Within PET-MAD-S 1.6 (machine-learned potential), orthorhombic ordered WSi1.5Ge0.5 (Amm2, #38) (+0.8% biaxial strain in the (001) plane) is found to have a strain energy of 2.279 meV/atom and a half-trace of the in-plane stress tensor (compression negative) of 3.267 GPa. Within PET-OMAD-S+D3(BJ) (machine-learned potential), tetragonal CaMgNH (I41md, #109) (+1.5% biaxial strain in the (100) plane, other dimensions held) is found to have a strain energy of 2.845 meV/atom and a half-trace of the in-plane stress tensor (compression negative) of 2.341 GPa. A sheet of GeSe (+1.5% biaxial strain in its plane) was studied in PBE, where its strain energy equals 2.755 meV/atom and its average in-plane stress (tensile positive) equals 0.652 N/m. tetragonal ordered Zr0.5Ti0.5O2 (I-4m2, #119) (-3% uniaxial strain along [001]) was studied in rigid-ion Morse (force field), where its strain energy equals 7.203 meV/atom and its σ (uniaxial, tension positive) equals -6.023 GPa. Within PET-MAD-S 1.6+D3(BJ) (machine-learned potential), 8H-silicon carbide (P63mc, #186) (-0.8% uniaxial strain along [1-100]) is found to have a strain energy of 0.817 meV/atom and a σ (uniaxial, tension positive) of -3.334 GPa. hexagonal lithium iodate (P63, #173) (+2% biaxial strain in the (0001) plane, other dimensions held) was studied in PBE, where its strain energy equals 2.644 meV/atom and its half-trace of the in-plane stress tensor (compression negative) equals 1.814 GPa. Within MACE-MPA-0 (machine-learned potential), tetragonal ordered Mn3In0.5Ga0.5C (P4/mmm, #123) (+1.5% biaxial strain in the (001) plane) is found to have a strain energy of 5.052 meV/atom and a half-trace of the in-plane stress tensor (compression negative) of 4.308 GPa. Within EAM (force field), orthorhombic FeCo3 (Pmm2, #25) (+0.5% biaxial strain in the (001) plane) is found to have a strain energy of 0.388 meV/atom and a half-trace of the in-plane stress tensor (compression negative) of 1.190 GPa.